Simulation summary

According to HSE, the Ca–Zr complex (Ca_{Al}–Zr_{Al}) in AlN (aluminum nitride) (ground-state structure at each charge state q) (remark: not checked against measurements) has a change in charged-state formation energy at E_F = VBM, q = +1, hydrostatic ΔV/V = -1.5% of 401 meV, a change in charged-state formation energy at E_F = VBM, q = +1, hydrostatic ΔV/V = +1.5% of -392 meV, a strain-induced shift in formation energy under -2% in-plane biaxial strain on (001), q = +1, E_F = E_VBM of 814 meV, a strain-induced shift in formation energy under +2% in-plane biaxial strain on (001), q = +1, E_F = E_VBM of -844 meV, a strain-induced shift in formation energy for the lowest-energy defect orientation, uniaxial stress along [100], -1% strain, q = +1, E_F = E_VBM of 128 meV and a strain-induced shift in formation energy for the lowest-energy defect orientation, uniaxial stress along [100], +1% strain, q = +1, E_F = E_VBM of -170 meV.

According to HSE, the C–Y complex (C_{O}–Y_{Al}) in alpha-aluminum oxide (ground-state structure at each charge state q) (remark: the supercell may bias an open shell's anisotropy; not checked against measurements) has a change in charged-state formation energy at E_F = VBM, q = -1, hydrostatic ΔV/V = -1.5% of 490 meV, a change in charged-state formation energy at E_F = VBM, q = -1, hydrostatic ΔV/V = +1.5% of -481 meV, a strain-induced shift in formation energy under -2% in-plane biaxial strain on (001), q = -1, E_F = E_VBM of 1145 meV, a strain-induced shift in formation energy under +2% in-plane biaxial strain on (001), q = -1, E_F = E_VBM of -1317 meV, a strain-induced shift in formation energy for the lowest-energy defect orientation, uniaxial stress along [100], -1% strain, q = -1, E_F = E_VBM of 182 meV and a strain-induced shift in formation energy for the lowest-energy defect orientation, uniaxial stress along [100], +1% strain, q = -1, E_F = E_VBM of -250 meV.

At the HSE level, the La–H complex (La_{Zr}–H_{i}) in ZrSiO4 (zirconium silicate) in I4_1/amd, No. 141 (ground-state structure at each charge state q) (remark: not checked against measurements) shows a formation energy change ΔE_form of the defect in charge state 0 for a -1.5% hydrostatic change in cell volume of 405 meV, a formation energy change ΔE_form of the defect in charge state 0 for a +1.5% hydrostatic change in cell volume of -397 meV, a formation enthalpy change of the defect in charge state 0 with -2% equibiaxial strain in the (001) plane of 801 meV, a formation enthalpy change of the defect in charge state 0 with +2% equibiaxial strain in the (001) plane of -709 meV, a ΔE_form (-1% strain, uniaxial stress ∥ [100], q = 0, most stable orientation) of 150 meV and a ΔE_form (+1% strain, uniaxial stress ∥ [100], q = 0, most stable orientation) of -214 meV.

At the HSE level, S on Si's site next to interstitial H in diamond cubic Si in Fd-3m (in its lowest form at each charge) shows a formation energy change ΔE_form of the defect in charge state 0 for a -1.5% hydrostatic change in cell volume of 34 meV, a formation energy change ΔE_form of the defect in charge state 0 for a +1.5% hydrostatic change in cell volume of -39 meV and a ΔE_form (-1% strain, uniaxial stress ∥ [110], q = 0, most stable orientation) of -12 meV.